{"formula": "WNbTe₄", "sg": "Cm", "xc": "r²SCAN+rVV10", "calculated band gap [eV]": 0.00}
{"formula": "BaPr2Lu2O7", "sg": "P21", "xc": "r²SCAN", "remark": "4f levels left out", "calculated band gap [eV]": 4.35}